Compound  Space group  Theory  Density of states within about 0.4 eV of the Fermi level [states/eV per atom]
monoclinic Y₆P₃TeS₂  C2/m  r2SCAN+SOC  0.327